Calculated properties

With r²SCAN with HSE06 band edges, we obtain for a silicon substitutional on aluminum (Si_Al) in YAG (Al5Y3O12) in Ia-3d (24d site (0.38, 0, 0.25), growth conditions most favorable to the defect) (remark: further charges may be stable) a formation energy (EF = Eg/2) of -1.31 eV.